{"compound": "Rh2Sn3", "space_group": "P63/mmc, no. 194", "method": "PET-MAD-S 1.6 (machine-learned potential)", "remark": "without LO-TO splitting", "highest-frequency Γ mode without LO–TO splitting [cm^-1]": 195}
{"compound": "Mn", "space_group": "P63/mmc, no. 194", "system": "(0001) face, film thickness 5.9 Å", "method": "vdW-DF3-opt1", "DOS near EF (about ±0.2 eV) [states/eV per atom]": 1.867}
{"compound": "Ga2Al2PAs3", "space_group": "Pmm2, no. 25", "system": "H_i⁰, pure-element reservoirs, 32-atom supercell", "method": "vdW-DF-C09", "remark": "doubtful: it includes the strain energy of another functional's geometry", "ΔEf [eV]": 1.95}
{"compound": "CaTiF6", "space_group": "C2/m, no. 12", "system": "Sr_Ca, 1 of 4 replaced", "method": "WC", "remark": "doubtful: it relaxed to a cell whose proportions differ from the given one's by over 8%", "calculated largest eigenvalue gap in the neighborhood of the Fermi level [eV]": 4.931, "calculated HOMO-LUMO gap [eV]": 4.931}